Calculated properties

We ran LAK + Landauer transport on the Σ53 (720)[001] symmetric tilt grain boundary in fcc Rh (remark: the same calculation in r2SCAN missed its lab check) and found that its ASR (area-specific resistance) is 0.441 fΩ m², its ⟨R⟩, average electron reflection probability is 51.3 % and its area-normalized Landauer conductance is 1.162 ×10¹⁵ S/m².